crystal  space group  theory  remark  formation energy [eV per atom]
SrPd2ZnAl  No. 119  PET-OMat-S (machine-learned potential)  -  -0.63
Hf3Rh2PdAl3  No. 189  mBEEF  doubtful: it includes the strain energy of another functional's geometry  -0.95